| Formula | Space group | Case | Functional | Remark | Result |
|---|---|---|---|---|---|
| Ge substituting for one Ir atom at a depth of 4.4 Å in Al/Ir-terminated IrAl(110) | - | - | BEEF-vdW on rescaled rev-vdW-DF2 geometries | the same calculation in rev-vdW-DF2 missed its lab check on pure metals | reaction energy ΔE for host + Ge(s) → Ge-substituted host + Ir(s) 3.36 eV |
| the gas-phase silylation Ir(CH2CHCH2)(CO)3 + Si2H6 → Ir(SiH3)(CO)3 + SiH3CH2CHCH2 | - | - | ωB97M-V//ωB97X-D3(BJ) | not checked against measurements | ΔrH(298 K) -27.3 kJ/mol; ΔrG(100 °C, 1 bar) -44.2 kJ/mol; ΔrG(200 °C, 1 bar) -48.1 kJ/mol; ΔrG(300 °C, 1 bar) -51.8 kJ/mol; ΔrG(400 °C, 1 bar) -55.4 kJ/mol |
| Si–N bond cleavage in Si(NH₂)₂F-NHSiH₃ (a silicon nitride cluster model) by OH⁻ with N(CH₃)₄⁺ in aqueous solution | - | 3 additional explicit water molecules, 1 M preassociated etchant, associative pathway | ωB97M-V/SMD//B3LYP-D4 | this method missed its lab check | electronic energy of the reactant complex relative to the isolated reactants -44.7 kJ/mol; ΔE_elec of TS1 (Si–O formation, H transfer) vs. separated reactants -24.0 kJ/mol; first-intermediate (adduct) electronic energy relative to the free reactants -95.9 kJ/mol; ΔE_elec of the H-transfer transition state TS2 vs. separated reactants -34.5 kJ/mol; INT2 (adduct) electronic energy relative to infinitely separated reactants -59.7 kJ/mol; E_elec(TS3, Si–N cleavage) − ΣE_elec(isolated reactants) -50.7 kJ/mol |
| hydroxylated β-Ga₂O₃(010) surface (5.8 terminal OH nm⁻², 5.8 bridging OH nm⁻²) | - | reaction O-H* + InCl3 → O-InCl2* + HCl (first ligand exchange), cell cross-section 1.37 nm² parallel to the surface | rev-vdW-DF2//r²SCAN+rVV10 | r2SCAN+rVV10 missed its lab check on barriers; no saddle was found | activation barrier from the adsorbed state 2.06 eV |
| D022 Al3Ti(112) with one adsorbed C atom per cell | - | 110 Å² surface cell | r²SCAN | - | avg. Al-C bond length, deposit–substrate 1.96 angstrom; avg. Ti-C bond length, deposit–substrate 2.17 angstrom |
| CNH₂_ads → NH₂_ads + C_ads on TiSi₂(131) (C54 structure, Si/Ti termination, a < b < c) | - | - | optB88-vdW//rev-vdW-DF2 | not checked against measurements; the surface itself rearranges | reaction energy for separately adsorbed reactants and products -0.30 eV |
| Si-N cleavage reaction in silicon nitride wet etching by aqueous NH₂O⁻ (model cluster SiF₃-N(SiH₃)₂) | - | extra explicit waters: 3, etchant: 1 M, mechanism: associative | LC-ωPBE-D3(BJ)/SMD//B3LYP-D4 | this method missed its lab check; rough, as its top isn't a saddle; ωB97M-V's Si-N barriers are far below those from measured etch rates | Gibbs energy of activation at 25 °C taken as the largest increase from the reactants or any preceding minimum 280.6 kJ/mol; log10 of the pseudo-first-order Eyring rate constant per bond in s⁻¹ at 25 °C and 1 mol/L etchant -36.4 |
| reaction Mo(acac)* → Mo* + acac* on Mo(321) | - | acac: acetylacetonate | r²SCAN+rVV10//rev-vdW-DF2 | this method puts whole depositions too far uphill | reaction energy for separately adsorbed reactants and products 0.05 eV |
| β-silicon nitride | - | Cᵢ defect, total magnetic moment 1 μB for q = -1 and 0 μB for q = -2, metastable configuration at q = -1 | HSE06 | from an extrapolated curve; such barriers missed their lab check, and real ones can be far lower | classical barrier to hole trapping by the defect in charge state -2, from configuration-coordinate curves 0.88 eV |
| tetragonal (P42/nmc) HfO2 with Al on 12.5% of the cation sites and F on 6.25% of the anion sites | - | stress-free, one quasi-random Hf28Al4O60F4 cell | LDA | not checked against measurements; the tetragonal cell is distorted, and is tetragonal only on average | pseudocubic lattice parameter, shortest axis 4.964 angstrom; pseudocubic lattice parameter bpc, with apc ≤ bpc ≤ cpc 4.996 angstrom; longest pseudocubic lattice parameter 5.119 angstrom |
| clean monoclinic HfO₂(1̄11) surface | - | etch step CH3Cl(g) → CH3 (on 1 O) + Cl (on 1 Hf) (CH3Cl breaking its C-Cl bond), simulation cell with a 1.31 nm² cross-section parallel to the surface | HSE06-D3(BJ)//r²SCAN+rVV10 | not checked against measurements | intrinsic activation energy (relative to the adsorbed reactant) 1.43 eV; ETS − E_separated reactants 0.64 eV; energy barrier for the back reaction 2.60 eV; highest overall barrier between any state and a later state on the energy profile 1.43 eV |
| amorphous SiO2 with 4.1 OH per nm² | - | band of the C-H stretch of CH3 bonded to N (the lower in wavenumber of 2 such; 2 modes per cell) at the reacting site after the step O-H* + SiMe2(NMe2)2 → O-SiMe(NMe2)2* + CH4, 1.5 nm² cell | r²SCAN+rVV10 | such values missed their lab check in r2SCAN+rVV10; one small patch, and a learned potential made the glass; the product may have lower forms | intensity-weighted band center in the harmonic approximation 2953 cm-1; anharmonic wavenumber estimated from a Morse potential 2826 cm-1; harmonic vibrational frequency upon H-to-D isotopic substitution 2131 cm-1 |
| rutile titanium dioxide | P4₂/mnm | Se_{O} defect | DD-RSH-CAM | an unsure finite-size correction | trap level Et − Ev (+4/+6) 2.61 eV; trap depth Ec − Et (+4/+6) 1.46 eV |
| nitrogen substituting for oxygen in amorphous indium gallium zinc oxide (In:Ga:Zn = 4:1:1) | - | mean over 4 sites with 3 In around the replaced O | HSE06 | a learned potential made the glass; not checked against measurements, and a related check on crystals missed; a single hole may be bound too weakly | trap depth Ec − Et (0/+1) 0.53 eV; trap level Et − Ev (0/+1) 1.66 eV |
| bare W(110) following fluorine adsorption, 1.2 × 10¹⁴ cm⁻² F added | - | removal of one surface atom as W(g), simulation cell with a 0.85 nm² cross-section parallel to the surface | rev-vdW-DF2//r²SCAN+rVV10 | not checked against measurements; an upper bound | ΔE_rem (minimum over sites found, any ligands supplied by the surface) 9.96 eV |
| hydroxylated α-Al2O3(0001), with 15.3 bridging OH per nm² | - | reaction O-H* + O-HfCl3* → (O)2HfCl2* + HCl (later ligand exchange; following O-H* + HfCl4 → O-HfCl3* + HCl; the grafted Hf is bonded to one O and two OH of the surface), 1.37 nm² cell | transition-state theory on HSE06-D3(BJ)//r²SCAN+rVV10 | r2SCAN+rVV10 missed its lab check on barriers; a lower path may exist; the products lie above the transition state | log10 of the rate coefficient for crossing the barrier, in s⁻¹, at 100 °C -10.1; log10 of the rate coefficient for crossing the barrier, in s⁻¹, at 200 °C -5.3; log10 of the rate coefficient for crossing the barrier, in s⁻¹, at 300 °C -2.1; log10 of the rate coefficient for crossing the barrier, in s⁻¹, at 400 °C 0.1 |
| CoSi2 | Fm-3m | free-standing 1.2 nm diameter [100] nanowire, 48 atoms per repeat, as Co16Si32, 300 K, current along the wire | RPBE on rescaled r²SCAN geometries | not checked against measurements; functionals differ widely on its moments; its moments gain little, and may vanish with more k-points | ballistic conductance Gb with EF shifted by -0.2 eV 5.57 G₀; ballistic conductance Gb with EF shifted by -0.1 eV 5.72 G₀; ballistic conductance Gb with EF shifted by +0.1 eV 5.35 G₀; ballistic conductance Gb with EF shifted by +0.2 eV 7.50 G₀ |
| gaseous RhS2 | - | name: rhodium disulfide | CCSD(T)//ωB97X-D3(BJ) | not checked against measurements; a ground state's spin is unsure; lacks the spin-orbit correction | vertical detachment energy of the anion 3.00 eV |
| bare Ru(0001) against SiOCH (modelled by methylated amorphous SiO₂ with 2.8 Si-CH₃ and 1.4 OH per nm²) | - | initial uptake of bis(ethylcyclopentadienyl)ruthenium after the inhibitor butylamine (100 Pa; a full layer wherever it stays), p_precursor = 10 Pa | transition-state theory on optB88-vdW//r²SCAN+rVV10 (no better than guessing on published processes) | r2SCAN+rVV10 missed its lab check on sticking probabilities; first steps on ideal surfaces, not a film's selectivity; one patch of a glass that a learned potential made; the limits are for a further step that takes 1 s or no time; the slab may have a lower form; this approach missed its lab check on selectivity; uptake on Ru(0001) is rough; uptake on SiOCH may be too high | log10 uptake-rate ratio, Ru(0001) over SiOCH, at 150 °C (lower bound) 8.4; upper bound of log_10(r_Ru(0001)/r_SiOCH), r = uptake rate, at 150 °C 12.1 |
| the gas-phase dissociation Mo(C6H6) → Mo + C6H6 | - | - | r²SCAN-D4//ωB97X-D3(BJ) | not checked against measurements | D_0 0.69 eV |
| the reaction Rh(EtCp)(cod)* → Rh(cyclo[C(CHCH3)CHCHCHCH])(cod)* + H* on Rh(111) precovered with 1.3 (EtCp) per nm² | - | 1.57 nm² cell, cod: 1,5-cyclooctadiene | harmonic transition-state theory on r²SCAN+rVV10//rev-vdW-DF2 | the same calculation in rev-vdW-DF2 missed its lab check on clean surfaces' barriers; the slab's lower magnetic state isn't used; may be too fast, as any rise to the separated fragments isn't counted | log10 of the forward rate coefficient in s⁻¹ at 200 °C 11.3; log10 of the forward rate coefficient in s⁻¹ at 300 °C 11.6; log10 of the forward rate coefficient in s⁻¹ at 400 °C 11.9 |
| zinc-blende gallium arsenide | - | Auᵢ defect, using elemental reference phases for the atomic chemical potentials | rev-vdW-DF2 with HSE06 band edges | a lower state may be missing; not checked against measurements | E_form (EF at midgap) 2.57 eV; thermodynamically stable charge state at EF = E_VBM + Eg/2 1 e |
| amorphous In-Ga-Zn-O (In:Ga:Zn = 1:2:1) | - | O atom (bonded to 3 Ga; 2.66 Å from the defect) at an O vacancy (charge 0; the missing O was bonded to 3 Ga; nearest metals Ga at 1.5 Å, Ga at 1.7 Å, Ga at 2.6 Å, Ga at 3.4 Å and Zn at 3.4 Å) | r²SCAN | not checked against measurements; a learned potential made the glass; with the core hole its sign may differ | O 1s BE shift (initial state only) vs. mean O BE of the defect-free film 0.17 eV; O 1s BE shift (initial state only, same atom, defective minus pristine) -0.09 eV |
| Ag | Fm-3m | free-standing 0.62 nm thick (100) film, 3 atomic layers, 300 K, current along [001] | r²SCAN | not checked against measurements | width-normalised ballistic conductance for a chemical potential shift of -0.2 eV 6.55 G₀/nm; width-normalised ballistic conductance for a chemical potential shift of -0.1 eV 6.95 G₀/nm; width-normalised ballistic conductance for a chemical potential shift of +0.1 eV 7.45 G₀/nm; width-normalised ballistic conductance for a chemical potential shift of +0.2 eV 7.70 G₀/nm |